According to PBEsol (partly with r²SCAN force constants) + T-matrix, W_Al in aluminum arsenide (AlAs) (defect charge +1, spin magnetic moment 2 μ_B) (remark: not checked against measurements; the defect's scattering is probably a little low; a weak resonance can come from the cell's size; leaves out scattering by the defect's spin or reorientation) has a resonant frequency of phonon–defect scattering of 1.7 THz.
At the r²SCAN + T-matrix level, P_As in indium arsenide (InAs) (uncharged) (remark: not checked against measurements; the host's gap nearly or wholly closes in this functional) shows a resonant frequency of phonon–defect scattering of 2.4 THz.
According to PBEsol (partly with r²SCAN force constants) + T-matrix, Sr on Al's site in wurtzite AlN (P63mc) (charge -1) (remark: not checked against measurements; the defect's scattering is probably a little low; a weak resonance can come from the cell's size) has a resonant frequency of phonon–defect scattering of 3.1 THz.
At the HSE06 (partly with r²SCAN force constants) + T-matrix level, La on B's site in BN (F-43m) (neutral) (remark: not checked against measurements; from a small supercell, whose images affect the defect strongly) shows a resonant frequency of phonon–defect scattering of 4.5 THz.
At the PBEsol (partly with r²SCAN force constants) + T-matrix level, Mo_i in diamond (carbon) (uncharged) (remark: not checked against measurements; from a small supercell, whose images affect the defect strongly) shows a resonant frequency of phonon–defect scattering of 6.9 THz.
According to r²SCAN + T-matrix, Er_Si in zincblende silicon carbide (net charge -1 e) (remark: not checked against measurements; the defect's scattering is probably a little low; a weak resonance can come from the cell's size) has a resonant frequency of phonon–defect scattering of 3.3 THz.
At the HSE06 (partly with r²SCAN force constants) + T-matrix level, Cu_i in gallium nitride (GaN) (net charge +1 e) (remark: not checked against measurements; the defect's scattering is probably a little low; a weak resonance can come from the cell's size) shows a resonant frequency of phonon–defect scattering of 2.8 THz.
At the r²SCAN + T-matrix level, C_In in indium phosphide (InP) (net charge +1 e) (remark: not checked against measurements; the defect's scattering is probably a little low; a weak resonance can come from the cell's size) shows a resonant frequency of phonon–defect scattering of 3.1 THz.
According to PBEsol (partly with r²SCAN force constants) + T-matrix, Al_Ga in gallium arsenide (GaAs) (uncharged) (remark: not checked against measurements) has a resonant frequency of phonon–defect scattering of 3.2 THz.
At the PBEsol (partly with r²SCAN force constants) + T-matrix level, Ta_Si in zincblende GeSi (F-43m) (ordered structure, charge state +1, off-center Ta resembling an interstitial–vacancy pair) (remark: not checked against measurements; from a small supercell, whose images affect the defect strongly; the real, disordered material conducts heat much less well; the force constants are rough) shows a resonant frequency of phonon–defect scattering of 1.5 THz.
According to PBEsol (partly with r²SCAN force constants) + T-matrix, B_N in beta-silicon nitride (2c position of the N sublattice (on the triad axis), uncharged defect, B displaced from the site on relaxation) (remark: not checked against measurements; this method makes the pure crystal's conductivity far too high) has a resonant frequency of phonon–defect scattering of 5.1 THz.
According to HSE06 (partly with r²SCAN force constants) + T-matrix, N_i in cubic boron arsenide (net charge -1 e) (remark: not checked against measurements; from a small supercell, whose images affect the defect strongly; rough, as an atom is too loosely held to be harmonic; rough, as it relaxed to another structure than r2SCAN's; that move may be an artifact of one k-point; rough, as its distortion may be an artifact of one k-point) has a resonant frequency of phonon–defect scattering of 2.6 THz.